{"compound": "SrAg₂O₂", "space_group": "I4₁/amd, tetragonal", "method": "DFT (r2SCAN)", "shear modulus [GPa]": 21, "Young's modulus [GPa]": 58}
{"compound": "AlSiCN", "space_group": "P3m1, trigonal", "method": "r2SCAN+rVV10", "density [g/cm³]": 3.18, "cohesive energy [eV/atom]": 5.76}